Simulation summary

formula  space group  functional  net magnetic moment [μB/atom]
LaY2Fe9  R-3m  BEEF-vdW  1.51